Calculations on the (11-20) surface of ScAlN2 (P3m1) (8.3 Å film) with WC yield a conduction band minimum below the vacuum level of 1.82 eV.
With PBE+D3(BJ), we obtain for a 2H-gallium antimonide(10-10) slab (3.7 Å film) a conduction band minimum below the vacuum level of 3.68 eV. When GaSb (zincblende, F-43m) is measured, the electron affinity is 4.03 eV (300 K).
With r2SCAN, we obtain for Ta substituting for Ti in TiSi (Cmmm) (1 in 16) a substitutional energy of 0.62 eV.
With r2SCAN, we obtain for silver(II) oxide (AgO) (P4_2/mmc) (under -0.8% of biaxial strain in the (001) plane) (remark: doubtful: the average over energy may be far from the value at the Fermi level itself, and can even change the other way) a D(E) averaged from about 0.4 eV below to about 0.4 eV above EF of 0.494 states/eV per atom.
Calculations on a TiTaRu2(110) slab (P4/mmm) (4.3 Å film) with LDA (remark: doubtful: it includes the strain energy of another functional's geometry) yield a surface formation energy of 2.59 J/m^2.
Calculations on InAl2P3 (P3m1) with PBEsol yield a V/N of 22.0 Å³ per atom.
With revTPSS, we obtain for a gamma-lithium aluminate(001) slab (4.7 Å film) a conduction band minimum below the vacuum level of 2.36 eV.
With PBEsol, we obtain for a La3Pb7(100) slab (Cmmm) (4.8 Å film) a surface formation energy of 0.82 J/m^2.
With r2SCAN, we obtain for a Cl-for-O substitution (Cl_{O}) in rhombohedral lithium niobate (R3c) (1 in 24) a total spin moment ms of the cell of 1 μB and a highest spin moment of any atom of 0.201 μB.
Calculations on a neutral Li monovacancy (V_{Li}) in NaLiAsPN4 (I-4) (32-atom cell) with AM05 (remark: doubtful: the moment doesn't fit the electron count, so bands are partly filled on this k-mesh) yield a total spin moment ms of the cell of 0.896 μB and a highest spin moment of any atom of 0.083 μB.
With PW91, we obtain for a C49-titanium disilicide(001) slab (8.8 Å film) a D(E) averaged from about 0.2 eV below to about 0.2 eV above EF of 0.340 states/eV per atom.
With PBE, we obtain for a TiNbSi4(010) slab (Amm2) (5.3 Å film) (remark: doubtful: it includes the strain energy of another functional's geometry) a surface formation energy of 1.96 J/m^2.
Calculations on HfZrGe2O8 (I-4) with r2SCAN (remark: doubtful) yield a directionally averaged hole effective mass (harmonic mean) of 1.481 m₀.
Calculations on a 2D sheet of SnZnSe2 (R3m) (2 layers) with PBE+D3(BJ) yield a ⟨dNN⟩ of 2.562 angstrom, a thickness between the outermost atoms of 12.74 angstrom and a mean interlayer d-spacing of 7.863 angstrom.
With LDA, we obtain for TiSiO4 (Cmmm) a V/N of 8.9 Å³ per atom.
With PBE, we obtain for Al2Cu (P-3m1) a D(E) averaged from about 0.2 eV below to about 0.2 eV above EF of 0.244 states/eV per atom and an avg. Fermi velocity vF of 10.09 10⁵ m/s.